Ag7CoF12 in P-1 / r²SCAN+U shifted to the HSE06 gap / refractive index at 589 nm 1.16
B2Ta2W in P4/mbm / r²SCAN / smallest eigenvalue of the unscreened plasma frequency tensor 3.07 eV
Br8IrMn2 in C2/m / r²SCAN+U+rVV10 / DOS at the Fermi level (SOC included) 0.15 per eV per atom
Au4Cu4Zn in I4/mmm / r²SCAN / EFG tensor eigenvalue Vzz for Au 2.71 ×10²¹ V/m² / asymmetry parameter of the electric field gradient at Au 0.70
Al3Ni4V in P4/mmm / r²SCAN + spin-orbit coupling / orbital magnetic moment of vanadium with spins along c 0.005 Bohr magnetons / m_orb(V) for M ∥ a 0.004 Bohr magnetons
LaMgIrSi2 in I-4m2, 193Ir Mössbauer spectrum / r²SCAN / Ir Mössbauer ΔEQ -1.33 mm/s / EFG tensor eigenvalue Vzz for Ir -8.62 ×10²¹ V/m² / asymmetry parameter of the electric field gradient at Ir 0.00
Co3Hf2Zn2 in C2/m / r²SCAN / spin stiffness D 475 meV Å² / exchange stiffness A 5.9 pJ/m
CaCl2EuH2 in P4mm / r²SCAN+U / magnetic ordering (Curie) temperature 1.8 K / MFA critical temperature Tc 2.5 K / Weiss temperature 2.5 K / energy width of the spin-wave spectrum 0.30 meV / spin stiffness D 0.64 meV Å² / exchange stiffness A 0.02 pJ/m
HfIrSc2 in Cmcm / r²SCAN / EFG tensor eigenvalue Vzz for Ir 33.4 ×10²¹ V/m² / asymmetry parameter of the electric field gradient at Ir 0.19 / Ir quadrupolar coupling constant CQ (absolute value) 660 MHz / highest pure quadrupole resonance frequency of iridium 332 MHz
ZrPt2Au in I4/mmm / r²SCAN / EFG tensor eigenvalue Vzz for Pt 1.94 ×10²¹ V/m² / asymmetry parameter of the electric field gradient at Pt 0.00
InSnTe in R-3m / r²SCAN+rVV10 / one-dimensional rms displacement of Sn atoms at 298 K 0.146 Å / one-dimensional rms displacement of Te atoms at 298 K 0.134 Å
R3m NiS(11-20) on Pnnm RuP2(010) / r²SCAN+rVV10 (remark: this method failed a lab check: work of separation) / work of separation W_sep 1.22 J/m2